Simulation summary

Compound & Space group & System & Theory & Remark & γ$_{surf}$ [J m-2] & lab value \\
\hline
(11$\bar{2}$0) HgZnTe$_2$ surface & R3m & d$_{slab}$ = 6.7 Å & PET-OMat-S+D3(BJ) (machine-learned potential) & - & 0.34 & - \\
(010) Ta$_2$CSe surface & Imm2 & d$_{slab}$ = 8.1 Å & PBEsol & - & 2.31 & - \\
rutile TiO2 & P42/mnm & (001) surface, 8.8 Å film & LDA & - & 1.50 & TiO2 (rutile, P42/mnm): mean surface energy 2.2 J/m² (surface enthalpy) \\
(111) Cu surface & - & d$_{slab}$ = 4.1 Å & MEAM (force field) & - & 1.15 & Cu (Fm-3m): mean surface energy 1.7 J/m² (approximate, solid-vapour) \\
(010) BiSb$_3$SeTe$_5$ surface & Cm & d$_{slab}$ = 6.4 Å & PBE+D4 & doubtful: it includes the strain energy of another functional's geometry & 0.54 & - \\
(010) PdNiGeSi surface & P2$_1$/m & d$_{slab}$ = 5.1 Å & PBE & doubtful: it includes the strain energy of another functional's geometry & 1.29 & - \\
(100) SnGeO$_4$ surface & Cmmm & d$_{slab}$ = 12.9 Å & PET-MAD-S 1.6 (machine-learned potential) & - & 1.27 & - \\
(010) BeZn$_2$S$_2$Te surface & Imm2 & d$_{slab}$ = 7.8 Å & r2SCAN & - & 0.46 & - \\
(010) InGaAlP$_3$ surface & Imm2 & d$_{slab}$ = 7.9 Å & BLYP+D3 & doubtful: it includes the strain energy of another functional's geometry & 0.96 & - \\
(110) fluorite-type ScH$_2$ surface & - & d$_{slab}$ = 5.0 Å & PET-OMAD-S (machine-learned potential) & - & 1.35 & - \\
(0001) InGaO$_3$ surface & R$\bar{3}$ & d$_{slab}$ = 9.3 Å & SevenNet-l3i5 (machine-learned potential) & - & 0.96 & - \\
ZrTiSi2 & Pmc21 & (010) surface, 10.4 Å film & PBEsol & doubtful: it includes the strain energy of another functional's geometry & 2.63 & - \\
(010) Si$_4$C$_3$Ge surface & Cm & d$_{slab}$ = 4.8 Å & r2SCAN & doubtful: it includes the strain energy of another functional's geometry & 1.49 & - \\
(001) CaGe surface & Cmcm & d$_{slab}$ = 7.9 Å & LDA & - & 0.95 & - \\
(010) Bi$_2$Sb$_2$Se$_3$Te$_3$ surface & C2/m & d$_{slab}$ = 8.4 Å & LDA & doubtful: it includes the strain energy of another functional's geometry & 0.60 & - \\
(111) Ag surface & - & d$_{slab}$ = 9.6 Å & PBEsol & doubtful: it includes the strain energy of another functional's geometry & 0.97 & Ag (Fm-3m): mean surface energy 1.14 J/m² (crystal-vapor) \\
(0001) layered hexagonal AlN surface & P6$_3$/mmc & d$_{slab}$ = 10.5 Å & SCAN & doubtful: it includes the strain energy of another functional's geometry & 0.99 & - \\
wurtzite ZnTe & P63mc & (10-10) surface, 11.1 Å film & PBEsol & - & 0.30 & ZnTe (F-43m): surface energy 0.56 J/m² ((110) face, fracture energy, fracture experiments) \\
(11$\bar{2}$0) MgZn$_3$O$_4$ surface & P3m1 & d$_{slab}$ = 6.6 Å & r2SCAN+rVV10 & - & 1.41 & - \\
(0001) hexagonal Ni$_3$Sn surface & - & d$_{slab}$ = 8.4 Å & LDA & - & 1.80 & - \\
(100) orthorhombic RuB$_2$ surface & - & d$_{slab}$ = 4.3 Å & PBEsol & - & 3.09 & - \\
(11$\bar{2}$0) MnPdTe$_2$ surface & P$\bar{3}$m1 & d$_{slab}$ = 6.2 Å & PBEsol & - & 0.62 & - \\
(11$\bar{2}$0) Al$_4$P$_2$AsSb surface & R3m & d$_{slab}$ = 6.1 Å & PET-MAD-S 1.6 (machine-learned potential) & - & 0.81 & - \\
(001) B1 ZrN surface & - & d$_{slab}$ = 6.8 Å & rev-vdW-DF2 & - & 1.75 & - \\